Simulation summary

- p(2×2)-O/Ir(111) (0.25 ML, fcc hollow), surface Ir atom (bonded to O and 9 Ir, and to B of the adsorbate; 1.1 Å below the adsorbate-free surface's top heavy atom) beside intact adsorbed BH3, 0.98 nm⁻² coverage: r2SCAN ΔSCF on r2SCAN+rVV10 geometries (remark: its lab check passed, but had no case like this; at best metastable, as a reacted form is lower) core-level Ir 4f7/2 binding energy (from the Fermi level, calibrated to one measured line) 60.88 eV, core-level Ir 4f7/2 binding-energy shift (relative to the substrate's own line) 0.07 eV, initial-state part of the Ir 4f7/2 shift (relative to the substrate's own line) -0.12 eV, final-state (screening) part of the Ir 4f7/2 shift (relative to the substrate's own line) 0.19 eV
- ZrO2 (space group Pca21), interstitial Ar: G0W0 from r2SCAN + r2SCAN relaxation energies (remark: the carriers may be the host's own; a lower state may be missing; an unsure finite-size correction; a charge may not be stable; the host's gap may be too narrow; the carriers probably lie mostly on the host's atoms; the guest may have taken a host atom's site; not converged with the cell's size; not checked against measurements) transition level above valence band (+4/+3) 0.76 eV
- the gas-phase dissociation LaCl2(OiPr)⁻ → LaCl(OiPr) + Cl⁻: ωB97M-V//ωB97X-D3(BJ) (remark: not checked against measurements) dissociation energy at 0 K 2.72 eV
- isolated neutral Sc–Mo atom pair, lowest state identified, atoms colliding head-on, vs. initial relative kinetic energy: scalar-relativistic CCSD(T) (remark: not checked against measurements) distance of closest approach (at 10 eV) 1.463 Å, distance of closest approach (at 30 eV) 1.271 Å, distance of closest approach (at 100 eV) 1.025 Å, distance of closest approach (at 300 eV) 0.804 Å, distance of closest approach (at 1000 eV) 0.576 Å
- InGaZnO<sub>4</sub> (amorphous, low density, 4.75 g/cm³), O atom (bonded to 1 In, 1 Ga and 1 Zn; to 2 In, 1 Ga and 1 Zn without the defect; 2.98 Å from the defect) at an O vacancy (charge 0; the missing O was bonded to 1 In, 1 Ga and 2 Zn; nearest metals Zn at 2.1 Å, Ga at 2.2 Å, In at 2.3 Å, Zn at 2.4 Å and Zn at 3.0 Å): LAK on r2SCAN geometries (remark: such values missed their lab check; a learned potential made the glass; the sign means little, as η is near 1) quadrupole coupling C_Q of ¹⁷O 3.46 MHz
- isolated neutral Hf–Bi atom pair, zero of energy at infinitely separated atoms, lowest electronic state obtained: scalar-relativistic ωB97M-V (remark: not checked against measurements) interaction energy (1 Å apart) 347.9 eV, interaction energy (1.1 Å apart) 225.3 eV
- MoO(OH)Br<sub>2</sub>* dissociation to MoOBr<sub>2</sub>* + OH* on Si-terminated MoSi<sub>2</sub>(112) (tetragonal phase): rev-vdW-DF2 (remark: this method missed its lab check; the surface itself rearranges) activation barrier from the adsorbed reactant 0.14 eV
- scission of surface-bound Al(CH<sub>3</sub>)ClI into surface-bound AlClI and CH<sub>3</sub> on the Al termination of θ-CuAl<sub>2</sub>(001): r2SCAN+rVV10//rev-vdW-DF2 (remark: the same calculation in rev-vdW-DF2 missed its lab check) activation barrier from the adsorbed reactant 0.59 eV, energy of the transition state relative to the gas-phase reactant -1.21 eV
- reaction Mo((CH3)3CN)2(N(CH3)2)2* → Mo((CH3)3CN)2(CH3NCH2)(N(CH3)2)* + H* on Mo/N-terminated β-Mo2N(001): harmonic transition-state theory on rev-vdW-DF2 (remark: this method missed its lab check on barriers; the program warned about an electronic state) log10 of the forward rate constant in s⁻¹ (200 °C) 5.5, log10 of the forward rate constant in s⁻¹ (300 °C) 6.7, log10 of the forward rate constant in s⁻¹ (400 °C) 7.6, log10 of the backward rate constant in s⁻¹ (300 °C, per site at unit coverages) 4.7, log10 of the reaction probability per collision from the gas (300 °C) 0.0
- MoCl adsorbed on the Mo(110) surface precovered with 7.1 × 10^14 Cl atoms/cm², cell cross-section 1.12 nm^2: rev-vdW-DF2 (remark: this method missed its lab check on clean surfaces) formation energy (against Mo(s), HCl(g) and H2(g)) 0.23 eV, change in adsorption energy from the clean surface (positive if weaker) 0.96 eV
- a free-standing (110) film of 8 cation layers cut from cubic (fluorite, Fm-3m) CeO2, with 2 × (O added as a peroxide) on each face per 42 Å² cell: r2SCAN+rVV10 (remark: the same calculation in HSE06 missed its lab check; the k-mesh can miss a band edge) ionisation energy (from the bulk band edge, mean of both faces) 6.79 eV
- substitutional N on the O site in amorphous In-Zn-O (In:Zn = 1:3), O site, originally CN = 4 with r(O–Zn) = 1.96, 1.96, 2.00, 2.05 Å: HSE06 (remark: a learned potential made the glass; not checked against measurements, and a related check on crystals missed; a single hole may be bound too weakly; one site in one model) effective correlation energy U 0.27 eV